Simulation summary

According to r2SCAN+rVV10, the 1L-GaS/VTe2 interface has an unrelaxed work of separation W_sep of 0.276 J m-2, an interface distance d of 3.418 Å, a contact work function of 4.819 eV and a vacuum level change (sheet-covered minus bare surface) of -0.069 eV.